r2SCAN predicts that the calcium rhodium tin silicide Ca2Rh5SnSi2 (P4/mbm) has a spectral extent of optical hyperbolicity of 0.00 eV and an average interband ε₂ between 800 and 2500 nm of 30.

r2SCAN predicts that SrAg3O4 (Pm-3n) has a C_abs/V of a small sphere in water (400–700 nm) of 18 μm²/μm³ and a C_abs/V of a small sphere in water (700–1350 nm) of 25 μm²/μm³.

r2SCAN gives Mn3Fe (Immm) an elastic stiffness C44 of 90.3 GPa, an elastic stiffness C55 of 115 GPa and an elastic stiffness C66 of 121 GPa.

r2SCAN predicts that Sr3Ir7Ga2 (R-3m) has an E_f of -0.47 eV per atom.

r2SCAN predicts that the yttrium silver silicide Y5AgSi2 (I4/mcm) (remark: metallic, and in good metals electrons carry most of the heat) has a K/μ of 2.08, a longitudinal sound velocity vL of 4.66 km s⁻¹, a transverse speed of sound of 2.52 km s⁻¹, a mean acoustic wave velocity of 2.81 km s⁻¹, a ΘD of 285 K and an amorphous limit of the lattice thermal conductivity of 0.63 W/m-K.

r²SCAN+U gives the magnesium manganese vanadium oxide Mg6MnVO8 (P4/mmm) a Mn 3d PDOS per atom integrated over occupied states of 5.2, an occupied Mn 3d band centre relative to the VBM of -3.50 eV, a V 3d PDOS per atom integrated over occupied states of 3.6, an occupied V 3d band centre relative to the VBM of -1.32 eV, an O 2p PDOS per atom integrated over occupied states of 5.4 and an occupied O 2p band centre relative to the VBM of -5.10 eV.

r2SCAN predicts that intermetallic MgIr2Sn (P4/mmm) has an Ir 5d PDOS per atom integrated over occupied states of 8.4, a normalized first moment of the occupied Ir 5d projected density of states about EF of -3.17 eV, a Sn 5s PDOS per atom integrated over occupied states of 1.3, a normalized first moment of the occupied Sn 5s projected density of states about EF of -9.54 eV, a Sn 5p PDOS per atom integrated over occupied states of 2.7 and a normalized first moment of the occupied Sn 5p projected density of states about EF of -5.39 eV.

r2SCAN gives Sr2NiIrIn4 (Amm2) an orbital-resolved DOS at EF for Sr 4d (eV⁻¹ per Sr atom) of 0.34, an orbital-resolved DOS at EF for Ni 3d (eV⁻¹ per Ni atom) of 0.40, an orbital-resolved DOS at EF for Ir 5d (eV⁻¹ per Ir atom) of 0.56, an orbital-resolved DOS at EF for In 5s (eV⁻¹ per In atom) of 0.050 and an orbital-resolved DOS at EF for In 5p (eV⁻¹ per In atom) of 0.42.

r²SCAN+U predicts that Fe2V4O13 (P21/c) has a me* of 18.00 m_0.

r2SCAN predicts that Ti3Se (Cmcm) (remark: metallic, and in good metals electrons carry most of the heat) has a κel at 300 K from the Wiedemann–Franz relation of 8.4 W/m-K, a K/μ of 1.97, a longitudinal sound velocity vL of 6.33 km s⁻¹, a transverse speed of sound of 3.48 km s⁻¹, a mean acoustic wave velocity of 3.88 km s⁻¹, a ΘD of 456 K and an amorphous limit of the lattice thermal conductivity of 1.2 W/m-K.

r2SCAN predicts that the barium iridium copper antimonide Ba2Ir3CuSb4 (P-4m2) has an orbital-resolved DOS at EF for Ba 5d (eV⁻¹ per Ba atom) of 0.40, an orbital-resolved DOS at EF for Ir 5d (eV⁻¹ per Ir atom) of 0.62, an orbital-resolved DOS at EF for Cu 3d (eV⁻¹ per Cu atom) of 0.15, an orbital-resolved DOS at EF for Sb 5s (eV⁻¹ per Sb atom) of 0.039 and an orbital-resolved DOS at EF for Sb 5p (eV⁻¹ per Sb atom) of 0.41.

r2SCAN predicts that CaLaON (P4/mmm) has a rate of change of the band gap with pressure of -40.3 meV/GPa, a calculated change in band gap per unit volumetric strain of 4.89 eV, a calculated volume deformation potential of the minimum direct band gap of 4.98 eV and a bulk modulus B of 121 GPa.

r²SCAN+rVV10 predicts that C20H32MnN6O12 (P-1) has a magnetization M of 0.07 Bohr magnetons per atom.

r2SCAN predicts that LaPaV2O8 (I-4) has a convex hull distance ΔE_hull of 96 meV/atom, a cohesive energy Ec of 6.76 eV per atom, a crystallographic density Dx of 6.46 g/cm^3 and a DFT+SOC formation energy of -3.240 eV per atom.

r2SCAN gives the yttrium gold boride Y2AuB2 (Cmmm) a closest B–B contact distance of 1.70 Å, a shortest Y–B distance of 2.65 Å and a shortest Y–Au distance of 3.12 Å.

r²SCAN+U shifted to the HSE06 gap predicts that the aluminum vanadium oxide Al2V4O9 (C2/c) has a refractive index extrapolated to infinite wavelength of 2.19, a high-frequency relative permittivity of 4.79, a refractive index at 589 nm of 2.39, an optical birefringence (λ → ∞) of 0.140, a birefringence at 589 nm of 0.348 and a direct absorption onset at α = 1 μm⁻¹ of 2.34 eV.

r²SCAN+rVV10 predicts that the rubidium thallium niobium chloride Rb2TlNbCl6 (I4/m) has a shortest Nb–Cl distance of 2.47 Å, a shortest Tl–Cl distance of 3.04 Å and a shortest Rb–Cl distance of 3.33 Å.

r2SCAN gives intermetallic Ta2PtAl (Immm) a rigidity modulus of 86.0 GPa, a Young's modulus of elasticity of 226 GPa, a lateral contraction ratio ν of 0.32, a crystallographic density Dx of 15 g/cm^3, a bulk modulus B of 204 GPa and a universal elastic anisotropy (AU) of 1.1.

r2SCAN predicts that Ra2HIO6 (Cm) has a mh* (5° from c*) of 6.0 m_0, a hole eff. mass (b direction) of 6.7 m_0 and a m* of holes at 5° from the a-axis of 41 m_0.

r²SCAN+U gives CaCrO(PO4) (C2/c) a K/μ of 2.37, a longitudinal sound velocity vL of 7.31 km s⁻¹, a transverse speed of sound of 3.80 km s⁻¹, a mean acoustic wave velocity of 4.25 km s⁻¹, a ΘD of 565 K and an amorphous limit of the lattice thermal conductivity of 1.7 W/m-K.

r²SCAN shifted to the HSE06 gap predicts that RbK2TbV2O8 (P-3m1) has a refractive index extrapolated to infinite wavelength of 1.82, a high-frequency relative permittivity of 3.32, a refractive index at 589 nm of 1.86, an optical birefringence (λ → ∞) of 0.066, a birefringence at 589 nm of 0.070 and a reciprocal dispersive power of 30.

r2SCAN predicts that TlSr2IO6 (R3) has an in-plane (ab) electron effective mass of 1.2 m_0 and an effective mass of electrons along the crystallographic c axis of 0.98 m_0.

HSE06 gives AgGaSiS4 (I-4) a calculated Eg^dir of 3.91 eV and a calculated energy gap including spin-orbit interaction of 3.54 eV.

r2SCAN gives intermetallic W2Rh (I4/mmm) a λ_dip (reflectance) of 560 nm and a dip reflectivity R_dip of 59 %.